| formula | space group | case | method | remark | result |
|---|---|---|---|---|---|
| Lu17Al6CrO36 | P1 | - | r2SCAN meta-GGA | - | formation energy from the elements -3.63 eV atom⁻¹ |
| Nd4Mg7Ge6 | C2/m | - | r2SCAN meta-GGA | 4f moments left out | magnetic moment 0.00 Bohr magnetons per atom |
| Ra7Mn6O19 | C2/m, monoclinic | - | HSE06 hybrid DFT | - | calculated smallest direct gap 3.43 eV |
| ZnNiAl4O8 | F-43m, cubic | - | r2SCAN meta-GGA | - | cell volume per atom 9.4 Å^3/atom |
| Sr2InRuO6 | P2_1/c, monoclinic | - | HSE06 hybrid DFT | - | calculated smallest direct gap 2.66 eV |
| FeGaAl | I4mm, tetragonal | - | r2SCAN meta-GGA | - | mean formation energy of a set of vacancies 1.58 eV |
| Hf2Ti3Ge4 | P2_1/c, monoclinic | - | r2SCAN meta-GGA | - | formation energy from the elements -0.82 eV atom⁻¹ |
| MgZn3O4 | Pmn21 | - | the study of doping limits (r2SCAN, against HSE06's band edges) | - | p-type pinning energy relative to the VBM 0.21 eV; n-type doping limit below the CBM -1.44 eV |
| K3Tl(TeO3)2 | P-3, trigonal | - | r2SCAN+rVV10 | - | mass density 4.71 g/cm³; decomposition energy (negative if stable) 23 meV/atom; atomisation energy per atom 3.75 eV atom⁻¹ |
| KBaAu2Sb2 | P-3m1 | - | r2SCAN meta-GGA | - | magnetic moment 0.00 Bohr magnetons per atom |
| Mg2Ir5AlB2 | P4/mbm | (100) surface, slab: large | r2SCAN meta-GGA | - | CO adsorption energy (r2SCAN) -2.91 eV |
| CoAl6Si2 | P-62m, hexagonal | - | r2SCAN meta-GGA | - | formation energy from the elements -0.10 eV atom⁻¹ |
| ZnHfN2 | Pna21 | - | r2SCAN meta-GGA | - | formation energy from the elements -1.12 eV atom⁻¹ |
| cesium zinc phosphate(100) surface | Pna2_1, orthorhombic | - | r2SCAN+rVV10 | perhaps lowered by a distortion | surface energy per unit area 0.60 J/m^2 |
| CaCu5-type GdFe5 | - | - | r2SCAN meta-GGA | - | formation energy from the elements 0.00 eV atom⁻¹ |
| hcp Y | P63/mmc | (0001) surface | r2SCAN meta-GGA | - | surface energy per unit area 1.10 J/m^2 |